Q: What does phonons alone in r2SCAN, at 300 K give for CaMg5Pd (Cmcm, #63) (spin-orbit: if heavy)?
A: The ρph(300 K) from r2SCAN with any SOC correction is 10.75 μΩ-cm and the electronic mean free path ℓ at T = 300 K from r²SCAN, with any spin–orbit coupling correction included is 15.0 nm.

Q: What does r2SCAN meta-GGA give for ErMg2SeS2 (P-3m1, #164) (remark: 4f moments left out)?
A: The magnetization M is 0.00 Bohr magnetons per atom.

Q: What does r2SCAN meta-GGA give for ZnMnO3 (R3c)?
A: The modulus of elasticity in shear is 111 GPa and the elastic modulus (E) is 286 GPa.

Task: estimate the r2SCAN meta-GGA result for a (001)-oriented CsRb3Hf4Ge3O16 surface (P1, #1) (remark: may be polar).
Answer: specific surface energy 0.86 J/m²